Computed values

Q: What does HSE06 on r2SCAN geometries give for an O atom (bonded to 1 In, 1 Ga and 1 Zn; 3.07 Å from the defect) at interstitial H (charge -1; as H on metal; nearest metals Zn at 1.6 Å, Ga at 2.6 Å, Ga at 2.7 Å, Ga at 3.1 Å and Ga at 3.1 Å) in non-crystalline In–Ga–Zn oxide with [In]:[Ga]:[Zn] = 2:3:1 (remark: such values missed their lab check; a learned potential made the glass; usually not the lowest form at this charge)?
A: The ¹⁷O C_Q is -5.26 MHz.